r2SCAN+rVV10 predicts that GaOF (No. 59) has an elastic constant (C44) of 29.3 GPa, an elastic constant (C55) of 38.2 GPa and an elastic constant (C66) of 114 GPa.

DFT (r2SCAN) predicts that Be2SeS (P-4m2) has a field gradient Vzz (S) of -1.26 ×10²¹ V/m², a field gradient's asymmetry (S) of 0.00, a quadrupole coupling size (S) of 2.12 MHz and a highest NQR line (S) of 1.06 MHz.

DFT (r2SCAN) gives LiEu$_{2}$RuO$_{6}$ (No. 14) a mean Bader basin volume (Li) of 2.9 Å³, a mean Bader basin volume (Eu) of 14.7 Å³, a mean Bader basin volume (Ru) of 9.4 Å³ and a mean Bader basin volume (O) of 12.4 Å³.

r2SCAN+U gives Ca2W3O8 (Cm) an electron density of states mass of 14 m_e, an effective density of conduction states at 300 K of 1.3e+21 per cm³, a distance to the next conduction band of 0.75 eV, a hole mass of 3.0 m_e, a hole density of states mass of 6.8 m_e and an effective density of valence states at 300 K of 4.5e+20 per cm³.